* pristine W(110), ordered monolayer of the carboxylic acid C13H10O2 (R-COOH → RCOO* + ½ H2, R = biphenyl-4-yl), Γ = 4.04 molecules nm⁻², 2/cell: optB88-vdW on rev-vdW-DF2 geometries (remark: not checked against measurements; noisy by about 0.05 eV) substrate work function before coating 5.07 eV
* gas-phase reaction Si(SiH3)Cl3 → SiCl3 + SiH3: a collision-limit estimate on ωB97M(2)//PBE0-D3(BJ) (remark: not checked against measurements) maximum possible log10 k∞ at 200 °C, k∞ in s⁻¹ -17.5, maximum possible log10 k∞ at 300 °C, k∞ in s⁻¹ -11.3, maximum possible log10 k∞ at 400 °C, k∞ in s⁻¹ -6.9